Simulation summary

PBE0-D3(BJ)//ωB97X-D3(BJ) run on the gas-phase dissociative electron attachment e⁻ + SiOClBr → SiOBr + Cl⁻ (remark: not checked against measurements) finished: thermochemical threshold energy at 0 K = 0.67 eV
r2SCAN-D4//ωB97X-D3(BJ) run on gas-phase dissociative ionization e⁻ + Si(nPr)(OMe) → Si(OMe) + nPr⁺ (rearranged) + 2 e⁻ (remark: not checked against measurements) finished: thermochemical threshold energy at 0 K = 9.96 eV
CCSD(T)//ωB97X-D3(BJ) run on gas-phase dissociative electron attachment e⁻ + GeH2(NMe3) → GeH2⁻ + NMe3 (remark: not checked against measurements) finished: thermochemical threshold energy at 0 K = 0.17 eV
PBE0-D3(BJ)//ωB97X-D3(BJ) run on gas-phase dissociative electron attachment e⁻ + BMeCl2 → BCl2⁻ + CH3 (remark: not checked against measurements) finished: thermochemical threshold energy at 0 K = 3.25 eV
ωB97M-V//ωB97X-D3(BJ) run on electron-impact fragmentation of NbOCl gas into the cation NbO⁺ and the atomic anion Cl⁻ (remark: not checked against measurements) finished: thermochemical threshold energy at 0 K = 7.96 eV
B2GP-PLYP-D3(BJ)//ωB97X-D3(BJ) run on the gas-phase dissociative ionization e⁻ + MoOBr4 → MoBr4⁺ + O + 2 e⁻ (remark: not checked against measurements) finished: thermochemical threshold energy at 0 K = 13.09 eV
r2SCAN-D4//ωB97X-D3(BJ) run on dissociative electron attachment to gas-phase SeHI yielding I⁻ and SeH (remark: not checked against measurements) finished: thermochemical threshold energy at 0 K = -1.26 eV
r2SCAN-D4//ωB97X-D3(BJ) run on electron-induced loss of a singly charged fluorine cation from gas-phase WOF2 leaving neutral WOF and 2 free electrons (remark: not checked against measurements) finished: thermochemical threshold energy at 0 K = 23.63 eV
ωB97M-V//ωB97X-D3(BJ) run on gas-phase ion-pair formation e⁻ + Mo(NtBu)2F2 → Mo(NtBu)F2⁻ + NtBu⁺ (rearranged) + e⁻ (remark: not checked against measurements) finished: thermochemical threshold energy at 0 K = 9.05 eV
CCSD(T)//ωB97X-D3(BJ) run on I-atom loss on electron ionization of gaseous GaI3 (products: GaI2⁺ + I + 2 e⁻) (remark: not checked against measurements) finished: thermochemical threshold energy at 0 K = 10.10 eV
B2GP-PLYP-D3(BJ)//ωB97X-D3(BJ) run on dissociative electron attachment to gas-phase RuF2(NH2) yielding F⁻ and RuF(NH2) (remark: not checked against measurements; a ground state's spin is unsure) finished: thermochemical threshold energy at 0 K = 0.57 eV
PBE0-D3(BJ)//ωB97X-D3(BJ) run on Mo(C2H4)(CO)⁻ + CO⁺ ion-pair channel of gas-phase Mo(C2H4)(CO)2 under electron impact (remark: not checked against measurements; a ground state's spin is unsure) finished: thermochemical threshold energy at 0 K = 15.41 eV
r2SCAN-D4//ωB97X-D3(BJ) run on H-atom loss on electron ionization of gaseous SiH2(CO) (products: SiH(CO)⁺ + H + 2 e⁻) (remark: not checked against measurements) finished: thermochemical threshold energy at 0 K = 11.43 eV
r2SCAN-D4//ωB97X-D3(BJ) run on gas-phase dissociative electron attachment e⁻ + SiMe(CF3) → SiMe⁻ + CF3 (remark: not checked against measurements) finished: thermochemical threshold energy at 0 K = 1.88 eV
B2GP-PLYP-D3(BJ)//ωB97X-D3(BJ) run on gas-phase dissociative ionization e⁻ + RuMeF → RuMe + F⁺ + 2 e⁻ (remark: not checked against measurements) finished: thermochemical threshold energy at 0 K = 21.89 eV
B2GP-PLYP-D3(BJ)//ωB97X-D3(BJ) run on gas-phase ion-pair formation e⁻ + GaEtCl → GaEt⁺ + Cl⁻ + e⁻ (remark: not checked against measurements) finished: thermochemical threshold energy at 0 K = 6.85 eV